Within PET-MAD-S 1.6 (machine-learned potential), Zr6CuTe2 (P-62m) is found to have an incompressibility of 113 GPa.
WF4 (I4/mmm, no. 139) was studied in HISS+SOC (remark: doubtful), where its computed energy band gap equals 1.35 eV.
Within DFT-HSE06, Zr2Nb4FeAs2 (Amm2) (remark: doubtful: it includes the strain energy of another functional's geometry) is found to have a heat of formation of -0.38 eV atom⁻¹.
Ga2BP2As (I-4m2) was studied in PET-OMat-S (machine-learned potential), where its incompressibility equals 90 GPa.
Ta3W4 (R3m, no. 160) was studied in DFT-r2SCAN, where its heat of formation equals -0.08 eV atom⁻¹.
Within AM05, LaPt4Si (Cmmm, no. 65) is found to have a heat of formation of -0.93 eV atom⁻¹.
Within DFT-PBEsol, AgAlGeS4 (I-4, no. 82) (ε_[001] = +2%, uniaxial) is found to have a m_h* (harmonic average over directions) of 1.316 m0, a median optical transition energy of 5.460 eV, a strain energy per atom of 0.693 meV/atom and a stress along the uniaxial loading direction (positive for tension) of 0.533 GPa.
Within DFT-r2SCAN, MgZrO3 (P4mm, no. 99) (with the lattice vectors of MgTiO3) (remark: doubtful) is found to have a m_h* (harmonic average over directions) of 1.346 m0.
SnGe2Si3N8 (Cc, no. 9) was studied in DFT-r2SCAN, where its heat of formation equals -0.62 eV atom⁻¹.
Within DFT-PBEsol, Cd6SSe2Te3 (Pm, no. 6) is found to have a m_h* (harmonic average over directions) of 0.127 m0.
CaLi2Ga (Fm-3m) was studied in AM05, where its density of states N(E) averaged over approximately E_F ± 0.2 eV equals 0.719 states/eV per atom and its ⟨v_F⟩ equals 3.623 10⁵ m/s.
Within PET-MAD-S 1.6+D3(BJ) (machine-learned potential), InSH (Pm, no. 6) (ε_[001] = -1%, uniaxial) (remark: doubtful) is found to have a strain energy per atom of 0.433 meV/atom and a stress along the uniaxial loading direction (positive for tension) of -0.602 GPa.
Within DFT-PBEsol, Sc2PdZn (Fm-3m) is found to have a volume of 17.8 Å^3/atom.
CI3F (Pnma, no. 62) was studied in mBEEF (remark: doubtful: it includes the strain energy of another functional's geometry), where its heat of formation equals -0.22 eV atom⁻¹.
Within DFT-r2SCAN, CaTiN2 (I-42d) is found to have a heat of formation of -1.59 eV atom⁻¹.
Within LAK, VTaSiC3 (P3m1, no. 156) (ε_[1-100] = -0.5%, uniaxial) is found to have a density of states N(E) averaged over approximately E_F ± 0.2 eV of 0.415 states/eV per atom.